gas-phase dissociative ionization e⁻ + SnMe(OMe) → Sn(OMe) + CH3⁺ + 2 e⁻
functional: ωB97M-V//ωB97X-D3(BJ)
remark: not checked against measurements
thermodynamic energy threshold E$_{thr}$ at 0 K: 12.23 eV